Calculated properties

crystal & space group & system & measured & theory & result \\
\hline
Li2SrSnS4 & I-42m & - & - & r²SCAN & effective LO phonon energy ħω_LO 35 meV \\
Zn2Mo3O8 & P63mc & - & - & r²SCAN & hole Fröhlich mass 19 m_e \\
Ag2ZnSnTe4 & I-4 & at 300 K & - & r2SCAN+rVV10 & κL along a in a single 100 nm grain 0.89 W/mK; lattice thermal conductivity along the b axis within a single 100 nm grain 0.89 W/mK; κL along c in a single 100 nm grain 0.79 W/mK \\
W₂MoTe₂Se₄ & P6̄m2 & - & - & r2SCAN+rVV10 and r2SCAN & frequency ω of the strongest infrared-active mode 242 cm^-1; integrated intensity of the strongest infrared absorption band 331 km/mol; total IR intensity 355 km/mol; frequency of the highest polar LO mode 302 cm^-1 \\
Sc₃Ir₂PdSn₃ intermetallic & P6̄2m & - & - & PBEsol with spin–orbit coupling & plasma frequency ωp 2.1 eV; root-mean-square Fermi velocity 0.41 ×10⁶ m/s; electron–phonon coupling-weighted log-average phonon energy ħω_log 13 meV; root-mean-square phonon energy ħω_2 weighted by electron–phonon coupling 18 meV; λ⟨(ħω)²⟩ 55 meV²; phonon energy ħω where cumulative λ(ω) reaches λ/2 14 meV \\
NaScCl4 & Pbcn & - & - & r2SCAN+rVV10 & constant-volume specific heat (Cv, 298 K) 0.665 J g⁻¹ K⁻¹ \\
TaNb₂Sn intermetallic & P4₂/mmc & - & - & r²SCAN & temperature coefficient of resistance (TCR) at 300 K 0.35 % per K; electrical resistivity at 77 K 24 μΩ·cm; 8 nm wire resistivity at 300 K along the best of three axes 130 μΩ·cm; current-weighted average electron MFP ⟨ℓ⟩ at 300 K 1.1 nm; transport relaxation time τtr (Drude model, 300 K) 2.9 fs; Wiedemann–Franz estimate of κe at T = 300 K 5.7 W/mK \\
ilmenite-type CaSnO₃ & - & - & CaSnO3 (Pnma): static permittivity = 14 (ceramic) & r²SCAN & low-frequency dielectric constant 10.1 \\